When CHN5O3 (No. 9) (-2.4% uniaxial strain along [001], other dimensions held) is calculated with r2SCAN+D3(BJ), the calculated Eg (direct) is 3.498 eV.
We ran r²SCAN on bixbyite In2O3 (Ia-3) (+0.75% biaxial strain in the (111) plane) and found that its calculated Eg (direct) is 1.576 eV. As measured, unstrained In2O3 (cubic, Ia-3) has a band gap of 2.8 eV.